First-principles data

At the GGA-PBE level, HgNb2 in P63/mmc (remark: doubtful: it includes the strain energy of another functional's geometry) shows an enthalpy of formation of 0.28 eV atom⁻¹.